DFT results

With DFT (PBEsol), we obtain for a (110) slab of tetragonal Hf4MoPd intermetallic in P4/mmm, no. 123 (7.0 Å thin film) a DOS near E_F (about ±0.2 eV) of 1.115 states/eV per atom.

With hybrid DFT (HSE06), we obtain for a (100) slab of tetragonal LaTeSe2O in P4/nmm, no. 129 (8.2 Å thin film) a calculated electronic band gap of 0.0 eV.

Calculations on the neutral point defect Ta_i in tetragonal tantalum phosphide in I41md, no. 109 (36-atom simulation cell) with DFT (r2SCAN) yield a maximum change in position of a host atom of 1.665 Å.

With DFT (PBEsol), we obtain for monoclinic Pd2AuAg2In2 intermetallic in C2/m, no. 12 a formation enthalpy of -0.2 eV per atom.